According to GW (G0W0@PBE), ordered Cs₀.₅Rb₀.₅H [P4/mmm] has a calculated bandgap of 4.2 eV. At the GGA-PBE level, Cu₄SnP₄ [P-43m] shows a calculated bandgap of 0.0 eV. According to HSEsol, rock-salt thallium chloride [Fm-3m] (same cell size and shape as KCl) has a calculated bandgap of 2.6 eV. In the lab, unstrained TlCl (Pm-3m) shows a band gap of 3.22 eV (indirect). At the B3LYP level, beta-lithium antimonide (-2.4% (111) biaxial strain) shows a calculated bandgap of 1.7 eV. Measurements on unstrained Li3Sb (β, Fm-3m) find a band gap of 1.25 eV. At the GW (G0W0@PBE) level, cubic perovskite barium titanate shows a calculated bandgap of 2.9 eV. As measured, it has a band gap of 3.41 eV (thermal gap from high-temperature equilibrium conductivity (above 600 C), conductivity minimum vs PO2). According to GGA-PBEsol, LuOCl [P4/nmm] has a calculated bandgap of 4.3 eV. At the GGA-PBEsol level, NaY₂CuS₄ [Cmcm] shows a calculated bandgap of 0.8 eV. At the RPBE level, cubic potassium niobate shows a calculated bandgap of 1.5 eV. According to DFT-LDA, B4 magnesium oxide (+1.6% axial strain in the [11-20] direction) has a calculated bandgap of 3.3 eV. In the lab, unstrained MgO (Fm-3m) shows a band gap of 7.8 eV (direct). According to GGA-PBEsol, Ga₃AsSb₂ [I-4m2] (+1.2% axial strain in the [001] direction) has a calculated bandgap of 0.0 eV. According to PBE+D3, KSbO₃ (potassium metaantimonate) [Pnma] (+1.2% (100) biaxial strain) (remark: doubtful: the gap is so narrow that the bands may be crossed or inverted) has a calculated bandgap of 0.1 eV. According to PBE+D3, ordered Cs₀.₅Rb₀.₅Br [R-3m] has a calculated bandgap of 4.1 eV.